DFT results

bare GaN(10-10), ordered monolayer of the carboxylic acid C12H22O2 (R-COOH → RCOO* + H*, R = undec-10-enyl, H* on a surface anion), 4.06 molecules per nm², 2 per cell by rev-vdW-DF2 (remark: this kind of calculation missed its lab check; such tilts were far too large) => average cant angle of the tails, measured from the surface normal 44 deg
bare tetragonal SrTiO3(001), TiO2-ended, ordered monolayer of the sulfonic acid C18H38O3S (R-SO3H → RSO3* + H*, R = octadecyl, H* on a surface anion), 4.95 molecules per nm², 3 per cell by rev-vdW-DF2 (remark: this kind of calculation missed its lab check; such tilts were far too large) => average cant angle of the tails, measured from the surface normal 31.7 deg
diamond(111) with complete H termination of the top C atoms, one H each, ordered monolayer of the alkene C8H8 (C-H* + R-CH=CH2 → C-CH2CH2R*, R = phenyl), 4.56 molecules per nm², 2 per cell by rev-vdW-DF2 (remark: this kind of calculation missed its lab check; such tilts were far too large) => average cant angle of the tails, measured from the surface normal 21 deg
TiO2 (anatase, (101) surface, no adsorbates), ordered monolayer of the carboxylic acid C7HF5O2 (R-COOH → RCOO* + H*, R = pentafluorophenyl, H* on a surface anion), 3.45 molecules per nm², 2 per cell by rev-vdW-DF2 (remark: this kind of calculation missed its lab check; such tilts were far too large) => average cant angle of the tails, measured from the surface normal 37 deg
bare TiN(100), ordered monolayer of the phosphonic acid C6H6F9O3P (R-PO(OH)2 → RPO3H* + ½ H2, R = 1H,1H,2H,2H-perfluorohexyl), 3.74 molecules per nm², 2 per cell by rev-vdW-DF2 (remark: this kind of calculation missed its lab check; such tilts were far too large) => average cant angle of the tails, measured from the surface normal 26.5 deg
bare TiC(100), ordered monolayer of the carboxylic acid C7H6O2 (R-COOH → RCOO* + ½ H2, R = phenyl), 4.29 molecules per nm², 2 per cell by rev-vdW-DF2 (remark: this kind of calculation missed its lab check; such tilts were far too large) => average cant angle of the tails, measured from the surface normal 6 deg
clean Ta(110) single-crystal surface, ordered monolayer of the carboxylic acid C12H22O2 (R-COOH → RCOO* + ½ H2, R = undec-10-enyl), 3.72 molecules per nm², 2 per cell by rev-vdW-DF2 (remark: this kind of calculation missed its lab check; such tilts were far too large; a carboxylate has bent over, and binds through its carbon too) => average cant angle of the tails, measured from the surface normal 50.5 deg